Simulation summary

rhombohedral Na2 O6 Te1 Ti1 [R-3] by DFT-r2SCAN → calculated smallest valence-to-conduction band separation at the same k-point 2.67 eV
rhombohedral Li1 S2 Sm1 [R-3m] by DFT-HSE06 (remark: 4f levels left out) → calculated smallest valence-to-conduction band separation at the same k-point 3.49 eV
monoclinic manganese(III) oxyhydroxide [P2_1] by r2SCAN+U+rVV10 → calculated smallest valence-to-conduction band separation at the same k-point 0.73 eV
tetragonal As4 Ba2 Mn2 Sn1 [P-4m2] by DFT-HSE06 → calculated smallest valence-to-conduction band separation at the same k-point 0.84 eV
orthorhombic As1 Au1 Rb2 [Cmcm] by DFT-HSE06 → calculated smallest valence-to-conduction band separation at the same k-point 1.58 eV
cubic Al1 F6 Rb1 Tl2 [Fm-3m] by r2SCAN0 → calculated smallest valence-to-conduction band separation at the same k-point 6.93 eV, D_calc 6.13 g/cc, signed distance to the hull of all other phases (positive above) 26 meV/atom
monoclinic Ba1 P3 [C2/m] by DFT-HSE06 → calculated smallest valence-to-conduction band separation at the same k-point 1.23 eV
cubic Cs1 F6 Rb1 Zr1 [F-43m] by DFT-HSE06 → calculated smallest valence-to-conduction band separation at the same k-point 9.06 eV